DFT results

## hafnium vanadium fluoride HfVF8 (Cmmm, No. 65)
r2SCAN+rVV10 results
G-modulus: 48 GPa
modulus of elasticity in tension: 115 GPa